Computed values

Calculations on the ligand transfer F* + HfCl4 → Cl* + HfFCl3, which hands Cl to a top Si atom (originally bonded to 3 O and 1 F) on α-cristobalite SiO₂(101), θ(F) = 4.9 nm⁻² (1.63 nm² supercell) with rev-vdW-DF2//r2SCAN+rVV10 (remark: not checked against measurements) yield an adsorption energy before reaction (negative if bound) of -0.31 eV, a ΔEr from isolated reactants to desorbed products of 0.27 eV, a reaction energy from the separated reactants to the adsorbed products, before desorption of -0.06 eV and a product desorption energy of 0.33 eV.
With rev-vdW-DF2//r2SCAN+rVV10, we obtain for the reaction N-H* + SbCl3 → N-SbCl2* + HCl (first ligand exchange) on β-Si3N4(0001) with 6.0 NH2 and 6.0 NH per nm² (1.50 nm² cell) (remark: not checked against measurements) an adsorption energy before reaction (negative if bound) of -1.18 eV, a reaction energy after desorption of the gaseous product, relative to the separated reactants of 0.42 eV and an E_rxn at the most stable site found (separated products vs. separated reactants) of 0.26 eV.
Calculations on the etch step (*Si)2(*SiCl)GeCl + Cl(g) → (*Si)(*SiCl)GeCl2 + *Si• (Cl• breaking the Ge-Si back bond, from the Ge side; Ge in place of the reacting Si atom) on Si(100)-(2×1), with one Cl on each dimer atom (1.18 nm² cell) with RPBE//r2SCAN+rVV10 (remark: not checked against measurements; without the halogen atom's spin-orbit coupling) yield an adsorption energy before reaction (negative if bound) of -0.14 eV and a reaction energy referenced to the separated reactants of -0.47 eV.
Calculations on the etch step (*GeH)(*Si)2SiH + Cl2(g) → (*Si)2SiHCl + *GeHCl (Cl2 breaking the Si-Ge dimer bond) on H/Si₀.₅Ge₀.₅(100)-(2×1) at a coverage of one H on each dimer atom (1.22 nm² surface cell, reaction at Si breaking its 2.46 Å bond, initial-state bond distances 1.49 Å (H), 2.35 Å (Si), 2.36 Å (Si) and 2.46 Å (Ge)) with HSE06-D3(BJ)//r2SCAN+rVV10 with a ωB97M-V cluster correction (remark: not checked against measurements; one random arrangement of the alloy) yield a reactant adsorption energy (negative if bound) of -0.19 eV.